{"compound": "two MoSSe layers sliding from AbA BcB to AbA CaC stacking, the top one Se-Mo-S and the bottom one S-Mo-Se from below", "system": "P⊥ = 2 GPa, sites bottom → top, anions uppercase", "method": "DFT-LDA", "remark": "the same calculation in r2SCAN+rVV10 missed its lab check", "Frenkel–Kontorova soliton width for a shear wall [nm]": 2.76}